Simulation summary

- monoclinic Ca3In4Ga2As6 (space group C2/m): r2SCAN meta-GGA bulk modulus 55 GPa
- orthorhombic Ba2PdGaSiP (space group Pmm2): r²SCAN+rVV10 density 5.60 g/cm³, energy above competing phases 56 meV/atom, cohesive energy 4.24 eV/atom, states at Fermi level 0.29 per eV per atom
- cubic Cs9SbTe3 (space group Pm-3m), neutral point defect V_Cs: r²SCAN+rVV10 change of the net moment by a vacancy 0.51 μB
- trigonal CuReO4 (space group P-3): r²SCAN+U+rVV10 calculated least direct gap 2.58 eV
- tetragonal GaGeAsO6 (space group P4_2nm), (100) surface: r2SCAN meta-GGA semilocal ionisation energy 8.56 eV, semilocal electron affinity 6.60 eV
- rhombohedral LaCdAsO (space group R-3m): r2SCAN meta-GGA bulk modulus 77 GPa
- monoclinic Li3B8N8 (space group C2/m): r²SCAN+rVV10 calculated band gap 0.00 eV
- monoclinic ThAgPO (space group C2/m), elements: metals: r2SCAN meta-GGA energy of the cheapest swap of two unlike atoms 1.70 eV